Relaxed structures from a DFT study of interstitial Ti at the Lomer edge dislocation in Ge (Fd-3m)

They can include metastable forms and reference structures, such as a clean host or a free molecule. Learned potentials proposed many of the starting structures, and made any amorphous part.

The defect in the dipole's cell (Ge560Ti, charge -2, net moment 0.1 μB), relaxed in r2SCAN:
561
Lattice="19.962 -20.1924 -2.0262 19.9653 20.1924 1.9898 0 0 16.0607" pbc="T T T"
Ge 20.172 -17.922 0.048
Ge 18.228 -16.516 0.002
Ge 22.244 -16.512 0.007
Ge 20.502 -12.264 -0.014
Ge 24.516 -12.261 -0.018
Ge 16.591 -12.219 -0.015
Ge 12.662 -12.098 -0.013
Ge 10.646 -10.773 -0.011
Ge 14.664 -10.772 -0.014
Ge 18.561 -10.797 -0.015
Ge 22.507 -10.817 -0.019
Ge 26.574 -10.846 -0.023
Ge 8.642 -6.774 -0.008
Ge 12.64 -6.775 -0.012
Ge 16.516 -6.612 -0.014
Ge 20.385 -6.499 -0.018
Ge 24.401 -6.465 -0.022
Ge 28.491 -6.35 -0.026
Ge 32.506 -6.409 -0.03
Ge 10.642 -5.478 -0.01
Ge 6.777 -5.263 -0.008
Ge 14.505 -5.267 -0.013
Ge 18.352 -5.06 -0.016
Ge 34.62 -5.103 -0.033
Ge 22.32 -5.038 -0.019
Ge 26.358 -4.967 -0.024
Ge 30.504 -4.821 -0.026
Ti 35.345 -1.888 -0.036
Ge 9.422 -1.31 -0.01
Ge 11.91 -1.316 -0.011
Ge 5.692 -0.815 -0.004
Ge 15.66 -0.822 -0.015
Ge 33.034 -0.812 -0.031
Ge 1.721 -0.733 -0.002
Ge 19.68 -0.747 -0.018
Ge 23.706 -0.698 -0.02
Ge 27.805 -0.562 -0.026
Ge 38.014 -0.438 -0.04
Ge 37.329 -1.86 1.837
Ge 34.696 -3.584 1.921
Ge 36.163 2.216 1.946
Ge 19.736 -19.392 2.002
Ge 18.386 -15.111 2.005
Ge 22.385 -15.109 2.015
Ge 20.419 -13.681 2
Ge 24.461 -13.708 1.999
Ge 16.525 -13.589 1.994
Ge 10.644 -9.434 1.997
Ge 14.661 -9.431 1.994
Ge 18.557 -9.402 1.993
Ge 22.498 -9.371 1.99
Ge 26.557 -9.356 1.989
Ge 30.572 -9.372 1.994
Ge 8.629 -8.108 1.999
Ge 12.656 -8.108 1.995
Ge 16.584 -7.983 1.994
Ge 20.486 -7.924 1.991
Ge 24.494 -7.924 1.989
Ge 28.557 -7.848 1.991
Ge 10.652 -4.175 1.997
Ge 6.88 -3.9 1.999
Ge 14.428 -3.905 1.997
Ge 18.171 -3.643 1.991
Ge 22.133 -3.607 1.988
Ge 26.208 -3.509 1.985
Ge 30.425 -3.335 2.014
Ge 8.883 -2.597 1.997
Ge 12.426 -2.604 1.999
Ge 5.208 -2.209 2
Ge 16.104 -2.218 1.993
Ge 20.043 -2.152 1.99
Ge 24.038 -2.114 1.989
Ge 32.685 -2.124 2.021
Ge 28.156 -1.984 1.988
Ge 8.302 1.977 2.005
Ge 13.024 1.971 1.994
Ge 4.15 2.132 2.012
Ge 17.183 2.115 1.989
Ge 21.194 2.158 1.987
Ge 25.147 2.219 1.984
Ge 28.844 2.592 1.975
Ge 32.419 2.557 1.983
Ge 10.659 3.244 2.001
Ge 6.334 3.506 2.006
Ge 14.991 3.501 1.993
Ge 19.094 3.61 1.989
Ge 23.073 3.645 1.986
Ge 26.836 3.896 1.98
Ge 34.433 3.862 1.959
Ge 30.641 4.142 1.971
Ge 8.619 7.819 2
Ge 12.663 7.824 1.996
Ge 16.74 7.928 1.991
Ge 20.753 7.93 1.987
Ge 24.66 7.983 1.983
Ge 28.599 8.094 1.979
Ge 10.633 9.323 1.997
Ge 14.668 9.348 1.994
Ge 18.741 9.381 1.989
Ge 22.686 9.406 1.985
Ge 26.592 9.42 1.982
Ge 24.723 13.591 1.983
Ge 20.823 13.723 1.988
Ge 16.769 13.759 1.992
Ge 22.883 15.144 1.986
Ge 18.879 15.196 1.988
Ge 33.351 -0.613 3.94
Ge 35.624 0.824 3.944
Ge 20.083 -18.007 4.01
Ge 22.18 -16.565 4.002
Ge 18.18 -16.55 3.996
Ge 20.499 -12.26 4.005
Ge 24.517 -12.255 4.005
Ge 16.586 -12.216 4.001
Ge 12.662 -12.105 3.998
Ge 14.66 -10.772 4.002
Ge 18.558 -10.796 4.001
Ge 22.507 -10.816 4.001
Ge 26.576 -10.844 4.001
Ge 8.646 -6.776 4.008
Ge 12.642 -6.775 4.003
Ge 16.518 -6.611 4.002
Ge 20.39 -6.497 3.998
Ge 24.414 -6.46 3.996
Ge 28.515 -6.347 4.008
Ge 32.622 -6.323 3.986
Ge 10.643 -5.478 4.005
Ge 6.781 -5.265 4.006
Ge 14.507 -5.268 4.004
Ge 18.355 -5.06 3.999
Ge 22.328 -5.037 3.996
Ge 26.378 -4.966 3.995
Ge 34.778 -4.956 3.977
Ge 30.544 -4.83 4.015
Ge 9.408 -1.31 4.006
Ge 11.899 -1.311 4.005
Ge 5.649 -0.816 4.011
Ge 15.659 -0.821 4
Ge 1.626 -0.732 4.011
Ge 19.681 -0.748 3.998
Ge 23.707 -0.696 3.997
Ge 27.804 -0.558 3.995
Ge 37.554 -0.625 3.95
Ge 7.878 0.559 4.009
Ge 13.433 0.557 4.003
Ge 3.779 0.708 4.013
Ge 17.531 0.701 3.997
Ge 21.559 0.754 3.996
Ge 25.583 0.823 3.995
Ge 29.358 1.298 3.982
Ge 31.855 1.284 3.991
Ge 10.654 4.778 4.008
Ge 6.455 4.965 4.015
Ge 14.852 4.961 4.001
Ge 18.908 5.043 3.996
Ge 22.887 5.063 3.993
Ge 34.489 5.238 3.968
Ge 26.744 5.26 3.988
Ge 30.621 5.455 3.978
Ge 8.604 6.31 4.012
Ge 12.697 6.312 4.006
Ge 16.819 6.463 4
Ge 20.849 6.502 3.995
Ge 24.731 6.608 3.99
Ge 28.619 6.756 3.984
Ge 32.621 6.751 3.978
Ge 14.66 10.848 4.003
Ge 18.736 10.836 3.995
Ge 22.681 10.806 3.991
Ge 26.589 10.764 3.989
Ge 24.663 12.214 3.99
Ge 12.615 12.325 4.024
Ge 16.726 12.282 3.992
Ge 20.748 12.287 3.991
Ge 23.097 16.566 3.992
Ge 19.106 16.652 3.976
Ge 21.228 18.058 3.99
Ge 19.697 -19.425 6.005
Ge 18.361 -15.134 6.005
Ge 22.357 -15.137 6.003
Ge 20.401 -13.697 6.004
Ge 24.441 -13.729 6
Ge 16.519 -13.588 6.009
Ge 10.647 -9.44 6.012
Ge 14.659 -9.43 6.01
Ge 18.557 -9.4 6.008
Ge 22.502 -9.364 6.004
Ge 26.567 -9.349 6.007
Ge 30.597 -9.345 5.998
Ge 8.633 -8.112 6.014
Ge 12.655 -8.108 6.011
Ge 16.584 -7.983 6.009
Ge 20.487 -7.923 6.006
Ge 24.501 -7.92 6.003
Ge 28.568 -7.845 6.009
Ge 10.647 -4.174 6.013
Ge 6.87 -3.901 6.014
Ge 14.426 -3.903 6.011
Ge 18.177 -3.642 6.006
Ge 22.15 -3.605 6.003
Ge 26.254 -3.502 6
Ge 34.951 -3.476 5.978
Ge 30.589 -3.256 5.995
Ge 8.875 -2.599 6.013
Ge 12.421 -2.601 6.013
Ge 5.192 -2.215 6.016
Ge 16.106 -2.218 6.008
Ge 20.052 -2.153 6.005
Ge 24.062 -2.112 6.004
Ge 37.162 -2.078 5.953
Ge 28.223 -1.977 5.998
Ge 32.965 -1.974 5.986
Ge 8.286 1.974 6.018
Ge 13.02 1.972 6.01
Ge 4.12 2.12 6.023
Ge 17.181 2.115 6.005
Ge 21.191 2.159 6.003
Ge 25.139 2.221 6.001
Ge 36.066 2.206 5.975
Ge 28.833 2.59 5.992
Ge 32.388 2.583 5.993
Ge 10.652 3.242 6.014
Ge 6.314 3.499 6.019
Ge 14.988 3.501 6.009
Ge 19.091 3.611 6.005
Ge 23.067 3.647 6.002
Ge 26.828 3.896 5.996
Ge 34.392 3.894 5.989
Ge 30.613 4.158 5.99
Ge 8.617 7.816 6.025
Ge 12.666 7.825 6.015
Ge 16.742 7.928 6.007
Ge 20.753 7.933 6.001
Ge 24.66 7.982 5.998
Ge 28.599 8.091 5.993
Ge 10.631 9.317 6.025
Ge 14.672 9.35 6.012
Ge 18.74 9.383 6.003
Ge 22.686 9.407 5.998
Ge 26.593 9.418 5.996
Ge 30.613 9.415 5.991
Ge 24.73 13.588 5.997
Ge 20.837 13.726 5.992
Ge 16.811 13.761 5.989
Ge 22.892 15.144 5.996
Ge 18.896 15.199 5.979
Ge 20.082 -18.007 8.001
Ge 22.18 -16.566 8.003
Ge 18.18 -16.549 8.014
Ge 20.499 -12.261 8.005
Ge 24.516 -12.26 8
Ge 16.586 -12.217 8.016
Ge 12.662 -12.105 8.023
Ge 26.574 -10.852 8.001
Ge 14.66 -10.772 8.017
Ge 18.559 -10.797 8.014
Ge 22.507 -10.818 8.005
Ge 8.646 -6.776 8.021
Ge 12.643 -6.775 8.018
Ge 16.52 -6.61 8.016
Ge 20.395 -6.496 8.012
Ge 24.425 -6.456 8.008
Ge 28.548 -6.32 8.005
Ge 32.653 -6.306 8
Ge 10.644 -5.477 8.02
Ge 6.782 -5.265 8.022
Ge 14.508 -5.267 8.018
Ge 18.359 -5.06 8.014
Ge 22.336 -5.037 8.011
Ge 26.394 -4.962 8.007
Ge 34.813 -4.94 7.997
Ge 30.594 -4.785 8.003
Ge 9.402 -1.31 8.021
Ge 11.896 -1.31 8.02
Ge 5.638 -0.819 8.025
Ge 15.659 -0.822 8.015
Ge 1.608 -0.741 8.027
Ge 19.682 -0.748 8.012
Ge 23.712 -0.697 8.01
Ge 37.504 -0.685 7.993
Ge 27.816 -0.56 8.005
Ge 33.39 -0.563 7.999
Ge 7.869 0.557 8.024
Ge 13.431 0.557 8.017
Ge 3.763 0.701 8.028
Ge 17.532 0.7 8.012
Ge 21.561 0.754 8.01
Ge 25.588 0.822 8.007
Ge 35.623 0.824 7.996
Ge 29.359 1.302 8.003
Ge 31.855 1.301 8.002
Ge 10.65 4.775 8.022
Ge 6.444 4.957 8.027
Ge 14.852 4.961 8.016
Ge 18.908 5.044 8.012
Ge 22.884 5.066 8.009
Ge 26.741 5.261 8.005
Ge 34.475 5.255 8
Ge 30.612 5.46 8.002
Ge 8.597 6.301 8.026
Ge 12.696 6.31 8.02
Ge 16.819 6.464 8.015
Ge 20.847 6.506 8.011
Ge 24.728 6.61 8.007
Ge 28.613 6.761 8.004
Ge 32.608 6.761 8
Ge 18.739 10.842 8.008
Ge 22.682 10.808 8.004
Ge 26.591 10.761 8.005
Ge 14.674 10.856 8.016
Ge 24.666 12.213 8.005
Ge 16.735 12.295 8.007
Ge 20.751 12.294 8.002
Ge 12.654 12.362 8.022
Ge 19.097 16.605 8.006
Ge 23.08 16.558 8.007
Ge 21.205 18.05 8.005
Ge 19.735 -19.393 10.008
Ge 18.386 -15.112 10.007
Ge 22.384 -15.112 9.993
Ge 20.419 -13.682 10.009
Ge 24.459 -13.712 10.002
Ge 16.525 -13.59 10.024
Ge 10.644 -9.434 10.028
Ge 14.662 -9.431 10.024
Ge 18.559 -9.402 10.021
Ge 22.501 -9.371 10.014
Ge 26.562 -9.358 10.004
Ge 30.596 -9.348 10.004
Ge 8.63 -8.108 10.03
Ge 12.656 -8.108 10.026
Ge 16.586 -7.984 10.023
Ge 20.488 -7.924 10.019
Ge 24.5 -7.925 10.012
Ge 28.564 -7.851 9.998
Ge 10.647 -4.174 10.028
Ge 6.87 -3.901 10.03
Ge 14.426 -3.903 10.025
Ge 18.176 -3.643 10.021
Ge 22.15 -3.605 10.018
Ge 26.252 -3.501 10.013
Ge 34.95 -3.476 10.016
Ge 30.589 -3.254 10.009
Ge 8.875 -2.598 10.029
Ge 12.421 -2.602 10.026
Ge 5.192 -2.215 10.034
Ge 16.105 -2.219 10.023
Ge 20.051 -2.153 10.02
Ge 24.061 -2.112 10.018
Ge 37.162 -2.079 10.033
Ge 28.222 -1.976 10.013
Ge 32.965 -1.974 10.012
Ge 8.285 1.972 10.031
Ge 13.021 1.971 10.025
Ge 4.119 2.119 10.034
Ge 17.182 2.115 10.019
Ge 21.191 2.158 10.017
Ge 25.14 2.221 10.013
Ge 36.067 2.206 10.019
Ge 28.834 2.59 10.014
Ge 32.389 2.583 10.011
Ge 10.653 3.24 10.028
Ge 6.311 3.495 10.03
Ge 14.989 3.5 10.023
Ge 19.092 3.611 10.02
Ge 23.068 3.647 10.016
Ge 26.828 3.897 10.013
Ge 34.392 3.894 10.01
Ge 30.613 4.158 10.014
Ge 8.623 7.821 10.028
Ge 12.67 7.829 10.025
Ge 16.744 7.932 10.022
Ge 20.751 7.936 10.017
Ge 24.658 7.985 10.014
Ge 28.599 8.091 10.015
Ge 10.642 9.328 10.026
Ge 14.677 9.355 10.024
Ge 18.74 9.391 10.02
Ge 22.684 9.413 10.015
Ge 26.593 9.419 10.015
Ge 30.613 9.415 10.013
Ge 24.732 13.587 10.013
Ge 20.849 13.714 10.018
Ge 16.819 13.753 10.022
Ge 22.894 15.141 10.015
Ge 18.909 15.177 10.019
Ge 20.172 -17.925 11.964
Ge 18.23 -16.517 12.009
Ge 22.243 -16.513 12
Ge 20.501 -12.264 12.023
Ge 24.515 -12.262 12.018
Ge 16.591 -12.219 12.032
Ge 12.662 -12.098 12.033
Ge 10.646 -10.773 12.035
Ge 14.664 -10.772 12.032
Ge 18.562 -10.797 12.029
Ge 22.507 -10.818 12.022
Ge 26.574 -10.849 12.016
Ge 8.645 -6.774 12.037
Ge 12.642 -6.774 12.033
Ge 16.519 -6.612 12.03
Ge 20.391 -6.498 12.026
Ge 24.413 -6.463 12.02
Ge 28.514 -6.349 11.999
Ge 32.621 -6.324 12.013
Ge 10.643 -5.477 12.035
Ge 6.78 -5.263 12.038
Ge 14.508 -5.268 12.032
Ge 18.356 -5.061 12.029
Ge 22.328 -5.039 12.025
Ge 26.376 -4.967 12.017
Ge 34.776 -4.957 12.015
Ge 30.543 -4.831 11.988
Ge 9.407 -1.31 12.036
Ge 11.899 -1.311 12.034
Ge 5.648 -0.817 12.041
Ge 15.659 -0.822 12.03
Ge 1.625 -0.731 12.044
Ge 19.68 -0.748 12.027
Ge 23.708 -0.697 12.024
Ge 27.804 -0.558 12.016
Ge 37.553 -0.626 12.036
Ge 7.877 0.559 12.039
Ge 13.433 0.556 12.032
Ge 3.778 0.708 12.044
Ge 17.531 0.701 12.027
Ge 21.56 0.753 12.025
Ge 25.583 0.823 12.02
Ge 35.624 0.824 12.049
Ge 29.358 1.297 12.023
Ge 31.855 1.284 12.013
Ge 10.656 4.777 12.032
Ge 6.453 4.961 12.033
Ge 14.854 4.961 12.029
Ge 18.909 5.044 12.026
Ge 22.887 5.065 12.023
Ge 34.488 5.238 12.031
Ge 26.743 5.261 12.021
Ge 30.621 5.455 12.026
Ge 8.603 6.304 12.031
Ge 12.699 6.312 12.03
Ge 16.82 6.464 12.029
Ge 20.849 6.505 12.025
Ge 24.73 6.61 12.021
Ge 28.619 6.756 12.024
Ge 32.621 6.751 12.022
Ge 18.739 10.842 12.032
Ge 22.681 10.809 12.026
Ge 26.589 10.764 12.022
Ge 14.673 10.856 12.033
Ge 24.664 12.216 12.023
Ge 16.734 12.295 12.037
Ge 20.75 12.294 12.032
Ge 12.652 12.361 12.029
Ge 19.097 16.604 12.034
Ge 23.08 16.559 12.026
Ge 21.204 18.05 12.029
Ge 33.349 -0.615 12.058
Ge 20.033 -19.198 14.038
Ge 18.39 -15.123 14.036
Ge 22.378 -15.117 14.034
Ge 20.417 -13.683 14.034
Ge 24.457 -13.715 14.03
Ge 16.53 -13.594 14.039
Ge 10.644 -9.434 14.043
Ge 14.661 -9.43 14.039
Ge 18.558 -9.403 14.037
Ge 22.498 -9.371 14.031
Ge 26.558 -9.356 14.025
Ge 30.573 -9.371 14.01
Ge 8.63 -8.108 14.045
Ge 12.656 -8.107 14.041
Ge 16.586 -7.983 14.039
Ge 20.486 -7.924 14.035
Ge 24.494 -7.924 14.029
Ge 28.557 -7.847 14.018
Ge 10.652 -4.175 14.043
Ge 6.879 -3.899 14.045
Ge 14.428 -3.905 14.039
Ge 18.171 -3.643 14.036
Ge 22.133 -3.608 14.032
Ge 26.208 -3.511 14.026
Ge 30.421 -3.339 13.992
Ge 8.883 -2.597 14.045
Ge 12.427 -2.604 14.04
Ge 16.104 -2.219 14.038
Ge 20.043 -2.153 14.035
Ge 24.038 -2.115 14.032
Ge 32.682 -2.126 13.976
Ge 28.157 -1.986 14.022
Ge 8.303 1.976 14.044
Ge 13.025 1.971 14.039
Ge 4.151 2.132 14.045
Ge 17.183 2.116 14.034
Ge 21.194 2.158 14.032
Ge 25.146 2.219 14.03
Ge 36.165 2.217 14.045
Ge 28.844 2.593 14.03
Ge 32.419 2.557 14.021
Ge 10.661 3.244 14.04
Ge 6.335 3.505 14.042
Ge 14.991 3.501 14.037
Ge 19.094 3.611 14.035
Ge 23.072 3.646 14.031
Ge 26.835 3.896 14.028
Ge 34.434 3.862 14.041
Ge 30.642 4.142 14.032
Ge 8.617 7.813 14.037
Ge 12.666 7.824 14.038
Ge 16.742 7.928 14.036
Ge 20.753 7.932 14.033
Ge 24.66 7.983 14.03
Ge 28.598 8.094 14.029
Ge 10.631 9.316 14.03
Ge 14.672 9.35 14.038
Ge 18.741 9.383 14.036
Ge 22.686 9.408 14.032
Ge 26.592 9.42 14.029
Ge 24.729 13.59 14.03
Ge 20.836 13.728 14.044
Ge 22.891 15.145 14.037
Ge 34.692 -3.587 14.072
Ge 5.207 -2.209 14.052
Ge 37.323 -1.859 14.148
Ge 16.81 13.761 14.056
Ge 18.895 15.2 14.061
Ge 13.436 0.557 16.047
Ge 17.532 0.701 16.042
Ge 21.56 0.753 16.04
Ge 25.585 0.819 16.037
Ge 35.888 0.795 16.024
Ge 29.363 1.294 16.033
Ge 31.865 1.281 16.032
Ge 14.853 4.961 16.045
Ge 18.909 5.043 16.042
Ge 22.888 5.063 16.039
Ge 26.744 5.261 16.035
Ge 34.482 5.252 16.03
Ge 30.622 5.458 16.032
Ge 12.697 6.311 16.047
Ge 16.819 6.463 16.045
Ge 20.85 6.502 16.04
Ge 24.73 6.608 16.036
Ge 28.619 6.756 16.034
Ge 32.617 6.762 16.03
Ge 14.66 10.848 16.047
Ge 18.736 10.837 16.045
Ge 22.681 10.806 16.039
Ge 26.588 10.765 16.036
Ge 24.662 12.215 16.037
Ge 12.616 12.326 16.029
Ge 20.748 12.288 16.043
Ge 23.095 16.566 16.043
Ge 21.226 18.061 16.044
Ge 7.905 0.566 16.054
Ge 3.84 0.718 16.058
Ge 10.655 4.774 16.051
Ge 6.455 4.962 16.054
Ge 8.604 6.308 16.051
Ge 16.726 12.282 16.052
Ge 19.102 16.654 16.064
